DFT results

cubic Cs2AgYI6 [Fm-3m] was studied in r2SCAN+rVV10, where its cesium 5p occupation number per atom equals 6.0, its centroid of the occupied Cs 5p PDOS (E_VBM = 0) equals -7.64 eV, its silver 4d occupation number per atom equals 9.9, its centroid of the occupied Ag 4d PDOS (E_VBM = 0) equals -2.65 eV, its yttrium 4d occupation number per atom equals 1.8 and its iodine 5p occupation number per atom equals 5.5.
tetragonal CaPd2Zn2 [I4/mmm] was studied in r²SCAN, where its average volume per atom equals 18.6 Å³/atom.
orthorhombic Ni3Sb2 [Ibam] was studied in r²SCAN, where its electronic density of states at the Fermi level N(E_F) equals 0.42 per eV per atom.
cubic Mg3ZnN [Pm-3m] was studied in r²SCAN, where its E_f equals -0.38 eV per atom.